Formula, Symmetry, Method, Result
CuPd2Te2, "Ibam, #72", r2SCAN, average partial charge on copper by Bader partitioning 0.22 e; average partial charge on palladium by Bader partitioning -0.14 e; average partial charge on tellurium by Bader partitioning 0.03 e
Sc3BBi, "Pm-3m, #221", r2SCAN, modulus of rigidity 67.1 GPa; Young's modulus (Y) 158 GPa; ν 0.18; ρ 5.77 g/cm³; B 82.4 GPa; universal elastic anisotropy index 0.11